Calculated properties

At the binary-encounter-Bethe (BEB) theory on G0W0 levels//ωB97X-D3(BJ) level, gaseous Pt(MeCp)Me2 (name: dimethyl(methylcyclopentadienyl)platinum) (remark: not checked against measurements) shows a Maxwellian electron-impact ionization rate coefficient at T$_{e}$ = 2 eV of 1.5e-15 m³/s, a Maxwellian electron-impact ionization rate coefficient at T$_{e}$ = 3 eV of 9.2e-15 m³/s, a Maxwellian electron-impact ionization rate coefficient at T$_{e}$ = 5 eV of 5e-14 m³/s and a Maxwellian electron-impact ionization rate coefficient at T$_{e}$ = 10 eV of 2.3e-13 m³/s. According to HSE06 hybrid DFT, a Si-on-N antisite defect paired with a Si-on-N antisite defect in beta-silicon nitride (charge -1, spin 1/2, on the N site with 3 Si at a mean 1.73 Å and the N site with 3 Si at a mean 1.73 Å, about C1 symmetry, nucleus: Si with 3 N at 1.75 to 1.81 Å and 1 Si at 2.17 Å, with the most spin) (remark: this charge is never the stable one) has a Voronoi spin population of the atom of 0.246 electrons, a s contribution to the site's PAW-sphere spin magnetisation of 0.010 electrons, a N$_{p}$↑ − N$_{p}$↓ in the atom's PAW sphere of 0.048 electrons and a d contribution to the site's PAW-sphere spin magnetisation of 0.029 electrons. At the r2SCAN meta-GGA level, In at the Σ5 (001) twist grain boundary in bcc Mo (Mo substitutional site, 1.7 Å off the boundary plane, 1 solute/0.99 nm²) (remark: this method missed its lab check) shows a segregation energy relative to a substitutional site in bulk Mo (negative = favorable segregation) of -0.60 eV. At the harmonic transition-state theory on optB88-vdW//rev-vdW-DF2 level, cyclo[CCH$_{2}$CHCHCCH$_{2}$CHCH]* + O* → cyclo[CCH$_{2}$CHCHCCHCHCH]* + OH* on Rh(100) (remark: the same calculation in rev-vdW-DF2 missed its lab check on barriers; a lower path, on which other bonds change too, may exist) shows a log10(k$_{f}$/s⁻¹) at 200 °C, per site at unit coverages of 2.7, a log10(k$_{f}$/s⁻¹) at 300 °C, per site at unit coverages of 4.4, a log10(k$_{f}$/s⁻¹) at 400 °C, per site at unit coverages of 5.7 and a 300 °C reverse rate constant per site at unit coverages, log10(k/s⁻¹) of 3.5. According to optB88-vdW on rev-vdW-DF2 geometries, an ordered monolayer of the carboxylic acid C7H6O2 (R-COOH → RCOO* + ½ H2, R = phenyl) on bare (111)-oriented iridium surface (grafting density 4.49 molecules/nm², 2 per simulation cell) (remark: not checked against measurements; a thicker slab probably binds a little more strongly) has a SAM formation energy per molecule vs the unfunctionalized surface and gas-phase precursor (negative if exothermic) of -1.27 eV. At the PBEsol on HSE06 geometries level, Li on Ga's site in beta-Ga2O3 (C2/m) (charge 0, spin 1, on the Ga site with 4 O at a mean 1.84 Å, about C1 symmetry, nucleus: Ga with 6 O at 1.93 to 2.06 Å, 2.02 Å from the atom with the most spin, mean of 2 alike) shows an e²qQ/h for ⁶⁹Ga of 11.3 MHz and a Voronoi spin population of the atom of -0.006 electrons. According to HSE06 hybrid DFT, N on the O site in cubic yttria (#206) (total magnetic moment 1 μB for q = +4 and 2 μB for q = +3, metastable configuration at q = +3) (remark: it has rearranged away from the named sites; one charge is never the lowest (negative U); a lower electronic state was found; the host also self-traps holes; such energies were too low in their lab check) has a vertical transition energy for radiative hole capture, initial charge state +3 of 1.83 eV and a vertical optical ionization energy, hole to the valence band, initial charge state +4 of 3.96 eV. At the ωB97M-V/SMD//B3LYP-D4 level, the second transition state in the aqueous cleavage of the Si-Si bond of SiHF-Si on an edge of a ten-atom cage cut from silicon and capped with H, as on a (100) face (a cluster model of silicon) by acid hydrolysis with H3O⁺ (3 further explicit waters, etchant at 1 mol/L, associative path; at this point: Si-Si breaks and 2 H transfers) shows a Si–Si(leaving group) Wiberg bond index of 0.12, a partial charge on the central Si from IAO population analysis of 1.25 e and a leaving Si atom charge (IAO) of -0.41 e.